Computed values

rVV10 predicts that iron replacing nickel in nickel monogermanide (#129) (1 out of 16) has a density of states within about 0.4 eV of the Fermi level of 0.309 states/eV per atom. DFT-HSE06 gives nitrogen replacing carbon (site 1 of 3) in ZrTi5C6 (#164) (1 out of 24) a substitution energy of -2.30 eV. DFT-r2SCAN predicts that the (010) Na2ZnPH surface (#11) (9.9 Å slab) has an electron affinity of 2.10 eV. DFT-HSE06 predicts that the (110) SrYAgSSe2 surface (#63) (7.8 Å slab) has a mean distance to the nearest neighbour of 2.628 Å, a distance between the film's outermost nuclei of 7.740 Å and a shortest distance between two atoms of 2.513 Å. PBEsol+DMFT gives the (010) ScNbCo2Sb2 surface (#31) (8.4 Å slab) a calculated band gap of 0.00 eV. DFT-HSE06 gives the (100) Pt6Ag5 surface (#12) (7.4 Å slab) (remark: doubtful: the k-mesh, or the interpolation on it, may be too coarse) a work function of 5.29 eV. DFT-r2SCAN predicts that molybdenum replacing vanadium in a sheet of VSe5 (1 out of 6) has a lattice constant a of 3.576 Å, a lattice constant b of 12.16 Å, a height between the outermost atoms of 4.786 Å, a mean distance from the doped site to its 8 nearest neighbours of 2.620 Å and a change in area per atom of 0.670 %. DFT-HSE06 gives a (001)-oriented slab of Ti4CSb2 (approximately 14 Å thick, indexed in the ordered unit cell, with V on the outermost Ti sites) a calculated band gap of 0.00 eV. DFT (LDA) gives arsenic replacing tin (site 2 of 6) in Sn3Ge4 (#1) (1 out of 12) a density of states within about 0.4 eV of the Fermi level of 0.161 states/eV per atom. DFT-HSE06 gives Zn substituting for Al (site 2 of 4) in BaCa3Al8 (Cm) (1 in 24) a substitution energy of 0.20 eV. r²SCAN+rVV10+SOC gives a neutral silver vacancy defect (site 6 of 8) in Ag8CuIn3 (#156) (48-atom cell, μ_i = μ_i(pure element)) (remark: doubtful: it includes the strain energy of another functional's geometry) a formation energy of 0.73 eV. N12 gives nitrogen replacing oxygen (site 4 of 8) in Ca3LaTi4O12 (#6) (1 out of 24) a density of states within about 0.4 eV of the Fermi level of 0.179 states/eV per atom. HISS predicts that Ta2WVS8 (#187) has a largest spin moment on one atom of 1.208 μB. DFT-r2SCAN gives a neutral sulfur vacancy defect (next to 2 Cu and 2 Zr) in a sheet of Cu2ZrS3 (36-site supercell) a height between the outermost atoms of 3.325 Å, a mean outward shift of the defect site's first shell of neighbours of -0.023 Å and a largest shift of a host atom of 0.428 Å. DFT (LDA) gives silicon replacing nitrogen (next to 1 Al and 3 Ga) in Ga3AlN4 (#25) (1 out of 16) a net spin moment of the cell of 0.987 μB and a largest spin moment on one atom of 0.189 μB. DFT (LDA) gives the (110) RhCoZnSn surface (#216) (8.6 Å slab) (remark: doubtful) a work function of 5.02 eV.